Calculated properties

- tetragonal NaMnP (space group No. 129): r²SCAN Na-site Vzz -0.41 ×10²¹ V/m², electric field gradient asymmetry η at the sodium nucleus 0.00, absolute value of eQV_zz/h at the sodium nucleus 1.04 MHz, highest pure quadrupole resonance frequency of sodium 0.518 MHz, Mn-site Vzz 2.56 ×10²¹ V/m², electric field gradient asymmetry η at the manganese nucleus 0.00